{"formula": "slab model of the orthorhombic Pca21 ZrO2 (001) surface (free-standing, 6 cation layers)", "case": "polar axis c, 1×2 cell, with 2 × (OH⁻ added on the positive face and H⁺ added on the negative face), doped with 2 In for Zr and 1 O vacancy per 53 Å² cell, dopants in the outermost cation layer at the polarization's negative face", "xc": "one-shot HSE06 on r2SCAN+rVV10 orbitals and geometries", "remark": "the same calculation in r2SCAN+rVV10 missed its lab check; includes a rearrangement of a face with the dopants in the middle", "E_seg of In from mid-film, negative = favorable [eV per In]": -0.308}
{"formula": "O_i point defect near the interface of a-HfO2 on a-Al2O3", "case": "3.2 Å into the amorphous HfO2 from interface 2, bonded to 1 Al + 1 Hf + 1 O at charge +2, bonded to 1 Al + 2 Hf at charge -2, Fermi level at the VBM of amorphous HfO2, against O2 molecules", "xc": "DFT-r2SCAN", "remark": "one site in one model; not checked against measurements", "E_f (q = +1) [eV]": 0.20, "E_f (q = 0) [eV]": 0.70, "E_f (q = -1) [eV]": 2.05}
{"formula": "m-HfO2(001)/a-SiO2 heterostructure", "case": "O atom (bonded to 2 Si at 1.62 to 1.66 Å with an angle of 118°; 5.2 Å from the defect's centre; 1.2 Å into the amorphous SiO2 from the interface) at an O vacancy (charge -1; spin moment 1 μB; 2.5 Å into the monoclinic HfO2 from the interface) in a stack", "xc": "PBEsol ΔSCF on HSE06 geometries", "remark": "atoms' shifts narrowly missed their lab check; one small model of the interface; the mean of any spin-split line; includes this model's interface dipole", "O 1s CLS vs. the average BE in the defect-free m-HfO2 interior [eV]": 0.99}
{"formula": "β-Si3N4", "sg": "P6_3/m, No. 176", "case": "V_N-Hf_Si complex, on the N site with 3 Si neighbours at a mean 1.73 Å, net spin 0 μB at charge -1 and 1 μB at charge -2, in a metastable form at charge -2", "xc": "DFT-HSE06", "remark": "such energies were too low in their lab check", "vertical emission energy for recombination of a conduction band electron with the defect in charge state -1 [eV]": 0.13, "vertical photoionization energy for electron emission from charge state -2 [eV]": 1.43, "vertical emission energy for radiative capture of a hole by the defect in charge state -2 [eV]": 4.34, "E_abs for hole photoemission to the valence band from q = -1 (vertical) [eV]": 5.64}
{"formula": "HfO2(-111) (monoclinic, clean surface)", "case": "band of the skeletal bend at Si bonded to two C, N and O (mixed with the skeletal bend at Hf bonded to N and six O; the lower in wavenumber of 2 such; one mode per cell) at the reacting site after the step SiMe2(NMe2)2 → SiMe2(NMe2)* + NMe2*, 1.3 nm² cell", "xc": "DFT-PBEsol", "remark": "not checked against measurements; the product may have lower forms; less sure, as it couples to atoms that were held; rough, from few k-points", "IR intensity per cell summed over both in-plane directions [km/mol]": 59}
{"formula": "molybdenite (MoS2)", "sg": "P6_3/mmc, No. 194", "case": "Nb_Mo-Cl_S complex, 2H polytype, at the measured lattice, charge 0, atom: Nb with 5 S at 2.43 to 2.44 Å and 1 Cl at 2.50 Å, part of the defect", "xc": "HSE06 ΔSCF on r2SCAN geometries", "remark": "such values missed their lab check, which had only other elements", "Nb 3d core-level binding energy shift relative to substitutional Nb on the Mo site in charge state -1 [eV]": 0.67}
{"formula": "SiO2(101) (α-cristobalite, 4.9 single silanols/nm²)", "case": "band of the C-O stretch of CO bonded to Ru (the lower in wavenumber of 2 such; one mode per cell) at the reacting site before the step O-Ru(C5H5)(CO)2* + H2O → O-Ru(OH)(CO)2* + CpH (earlier: RuCpEt(CO)2 binds at O-H and loses Et as C2H6), 1.6 nm² cell", "xc": "rev-vdW-DF2", "remark": "not checked against measurements", "I_IR per cell (E ⊥ surface) [km/mol]": 56}
{"formula": "β-Ga2O3", "sg": "C2/m", "case": "Al on Ga's site next to Ca on Ga's site, charge 0, spin 1/2, on the Ga site with 6 O at a mean 2.00 Å and the Ga site with 6 O at a mean 2.00 Å, about C1 symmetry, nucleus: Ca with 6 O at 2.14 to 2.32 Å, part of the defect, 2.32 Å from the atom with the most spin", "xc": "DFT-HSE06", "remark": "the isotropic part lacks core polarization", "⁴³Ca hyperfine tensor eigenvalue of smallest absolute value [MHz]": 2.40, "⁴³Ca hyperfine tensor eigenvalue of intermediate absolute value [MHz]": 2.89, "⁴³Ca hyperfine tensor eigenvalue of largest absolute value [MHz]": 2.94}
{"formula": "rutile (TiO2)", "case": "Co_Ti center, charge 0, spin 1/2, about C1 symmetry, nucleus: Ti with 6 O at 1.88 to 2.01 Å, 3.5 Å from the atom with the most spin", "xc": "r2SCAN on HSE06 geometries", "remark": "a lower, rearranged state exists", "Voronoi atomic spin population ρ [electrons]": -0.003}
{"formula": "O vacancy near the interface of an amorphous SiO2 layer on a MoS2 monolayer", "case": "8.0 Å into the amorphous SiO2 from interface 1, total charge +1, reaction: Si-H-Si → Si-Si + H on a nearby anion", "xc": "HISS + transition-state theory with a kT/h prefactor", "remark": "one path at one site in one model; may include a change elsewhere in the stack; the products have a lower arrangement; not checked against measurements", "common logarithm of the zero-point-corrected back-reaction rate in s⁻¹ at 125 °C": -8.9, "common logarithm of the zero-point-corrected back-reaction rate in s⁻¹ at 400 °C": 0.2}
{"formula": "pristine W(100)", "case": "one impact of a neutral 15 eV He atom, incident along the normal, on a line that passes 1.86 Å from W at the top and 1.91 Å from W at the top, slab at 0 K, at the moment of the greatest force on the projectile", "xc": "r2SCAN molecular dynamics", "remark": "one trajectory, not a mean", "force acting on the projectile [eV/Å]": 40.7, "instantaneous distance of the projectile from the nearest tungsten atom [Å]": 1.17, "signed depth of the projectile from the uppermost host atom (positive downward) [Å]": 1.39, "E_kin of the projectile [eV]": 0.89}
{"formula": "alpha-quartz GeO2", "sg": "P3_121, No. 152", "case": "K_i center, in the lowest form on its migration path", "xc": "DFT-HSE06", "remark": "not checked against measurements", "relaxation volume for q = +1, E_F at the VBM [Å^3]": 28.5, "relaxation volume in charge state +1 with the Fermi level at the conduction band minimum [Å^3]": 37.4}
{"formula": "B/Rh(100) adlayer system with atomic B", "case": "1.16 nm² cell", "xc": "rev-vdW-DF2", "remark": "the surface itself rearranges; the thin slab's top layer has slid", "E_f per adsorbate at 13.8 nm⁻² (average, referenced to BH3(g) and H2(g)) [eV]": -1.95}
{"formula": "amorphous InZnO_x (In/Zn = 1/3)", "case": "O atom (neighbours Zn at 1.95 Å (which has 4 O), Zn at 1.97 Å (4 O), Zn at 2.14 Å (4 O), In at 2.19 Å (5 O); 2.58 Å from the defect) at interstitial H (charge -1; as H on metal; nearest metals Zn at 1.7 Å, Zn at 1.8 Å, Zn at 2.4 Å, Zn at 3.0 Å and Zn at 3.3 Å)", "xc": "DFT-r2SCAN", "remark": "such values missed their lab check; a learned potential made the glass; it may ionize in a larger cell; usually not the lowest form at this charge", "¹⁷O QCC (C_Q) [MHz]": 2.50, "EFG asymmetry parameter η": 0.35}
{"formula": "reaction Al(CH3CH(CH2)CH3)3* → Al(CH3CH(CH2)CH3)2* + CH3CH(CH2)CH3* on Al-terminated θ-CuAl2(001) precovered with 1.6 dmap per nm²", "case": "1.83 nm² cell, dmap: 1-dimethylamino-2-propoxide", "xc": "harmonic transition-state theory on rev-vdW-DF2", "remark": "this method missed its lab check on clean surfaces' barriers; the layer rearranges into a higher form than its reference, and a lower one may exist; an adsorbed state may be short-lived; it may split as it lands; the surface itself rearranges; may be too fast, as any rise to the separated fragments isn't counted", "200 °C forward rate constant, log10(k/s⁻¹)": 7.1, "300 °C forward rate constant, log10(k/s⁻¹)": 7.8, "400 °C forward rate constant, log10(k/s⁻¹)": 8.4}
{"formula": "outward diffusion of B at the ferromagnetic Ni(100) surface", "case": "1.8 B atoms/nm², from its most stable site up to 2.15 Å deep to that on the surface", "xc": "BEEF-vdW on rescaled rev-vdW-DF2 geometries", "remark": "not checked against measurements; a host atom moved far off its site", "overall activation barrier E_a (not ZPE-corrected) [eV]": 0.57}
{"formula": "elementary step CH3C(CH2)N* → CH3CN* + CH2* over the Si termination of CoSi2(111) in the presence of preadsorbed nitrogen (5.4 atoms/nm²)", "case": "1.12 nm² cell", "xc": "rev-vdW-DF2", "remark": "this method missed its lab check on clean surfaces' barriers; the surface itself rearranges; the layer has a lower arrangement that the search missed; the barrier may be too high, as the path starts above the reactants' lowest state; may include a further rebuilding of the surface; the layer is metastable", "forward activation barrier from the adsorbed reactant [eV]": 2.62}
{"formula": "4H-SiC", "case": "O_C-N_C complex, on the hexagonal site of C and the quasi-cubic site of C, net spin 0 μB at charge +1 and 1 μB at charge 0, in a metastable form at charge +1", "xc": "DFT-HSE06", "remark": "one charge is never the lowest (negative U)", "configuration coordinate displacement ΔQ for the +1/0 transition [amu^½ Å]": 2.93, "maximum ionic displacement between the +1 and 0 charge states [Å]": 0.59}
{"formula": "HfN", "sg": "Fm-3m, No. 225", "case": "Cu randomly substituted for Hf, 2.9 per 100 lattice sites, or 6% of the Hf sites", "xc": "DFT-PBEsol", "typical Cu–Cu nearest-neighbor distance [Å]": 4.46, "typical interatomic distance from copper to the closest hafnium atom [Å]": 2.79, "typical interatomic distance from copper to the closest nitrogen atom [Å]": 2.05, "typical Hf–Hf nearest-neighbor distance [Å]": 3.13, "typical interatomic distance from hafnium to the closest nitrogen atom [Å]": 2.22, "typical N–N nearest-neighbor distance [Å]": 3.11}
{"formula": "TaSi2", "sg": "P6_222, No. 180", "case": "Pd_Si center, rich limits set by the pure elements or spontaneous vacancies, ignoring other compounds", "xc": "DFT-r2SCAN", "remark": "not checked against measurements", "solution energy of Pd under Ta-rich conditions, relative to bulk Pd [eV]": 0.03, "solution energy of Pd under Si-rich conditions, relative to bulk Pd [eV]": 0.72}
{"formula": "NiSi2", "sg": "Fm-3m", "case": "In on Ni's site", "xc": "optB86b-vdW on r2SCAN geometries", "remark": "not checked against measurements", "In impurity formation energy, referenced to bulk In and bulk Ni [eV]": 4.95}
{"formula": "diamond-cubic Ge", "case": "O_i-Ga_Ge complex, at the measured lattice, charge -1, C1 but nearly Cs symmetry, local vibrational mode: the 2nd highest of 2", "xc": "DFT-PBEsol", "vibrational wavenumber in the harmonic approximation using a cell with 64 sites and a single k point [cm-1]": 438}
{"formula": "amorphous indium gallium zinc oxide with an atomic ratio of In:Ga:Zn = 3:2:1", "case": "Ga atom (with a share of the trapped electrons; neighbours O at 1.85, 1.90 and 1.91 Å; nearest metal Ga at 2.38 Å; 1.56 Å from the defect) at an O vacancy holding one H (charge -1; as H on metal; the missing O was bonded to 2 In and 2 Ga; nearest metals Ga at 1.6 Å, Ga at 1.7 Å, In at 2.5 Å, In at 2.9 Å and In at 3.5 Å)", "xc": "LAK ΔSCF on r2SCAN geometries", "remark": "not checked against measurements; a learned potential made the glass; metals trap two of the electrons, and in HSE06 such forms are almost never as stable as charge +1; includes a lasting rearrangement of the glass; without the cell's charged background, about 0.2 eV higher per unit of positive charge", "Ga 2p binding energy relative to the average for gallium in the defect-free film [eV]": -0.63}
{"formula": "gas-phase reaction NbCl5 + HBr → NbBrCl4 + HCl", "xc": "transition-state theory with Eckart tunneling on ωB97M-V//ωB97X-D3(BJ)", "remark": "this method missed its lab check on rates", "decadic logarithm of the fraction of reactive collisions in the infinite-pressure limit at 100 °C": -7.1, "decadic logarithm of the fraction of reactive collisions in the infinite-pressure limit at 200 °C": -6.4, "decadic logarithm of the fraction of reactive collisions in the infinite-pressure limit at 300 °C": -5.9, "decadic logarithm of the fraction of reactive collisions in the infinite-pressure limit at 400 °C": -5.5}